DFT results

compound & case & theory & remark & B 1s core-level shift (CLS) from the line of B with bonds to 4 H and to B in gas-phase B$_{2}$H$_{6}$ [eV] \\
\hline
MgO(100) (clean surface) & B atom (in B2H6; bonded to 4 H) of reacted B2H6 (rearranged), adsorbed at a surface density of 0.71 × 10¹⁴ per cm² & HSE06 ΔSCF on r2SCAN+rVV10 geometries & not checked against measurements; other products may be lower & -3.73 \\